Simulation summary

Crystal & Space group & Case & Method & Median free path (heat carriers) [nm] & Median speed (heat carriers) [km/s] & Median lifetime (heat carriers) [ps] \\
\hline
tetragonal ScCoSr2PO3 & P4/nmm & at 300 K & r2SCAN meta-GGA & 3.9 & 3.1 & 1.8 \\